DD-r²SCANH run on C12H8AgN5Te3 [C2] finished: calculated bandgap = 1.7 eV
PBEsol run on Zr3Co3Zn2Hg [Amm2], Amm2 ordering, 50% unlike pairs finished: magnetization M = 0.0 μ_B/atom
PBEsol run on lanthanum disilicate [C2/m] finished: ΔEf = -3.2 eV per atom
r2SCAN run on NiIn5 [I4/mcm] finished: density of electronic states g(E) within roughly 0.4 eV on either side of the Fermi level = 0.325 states/eV per atom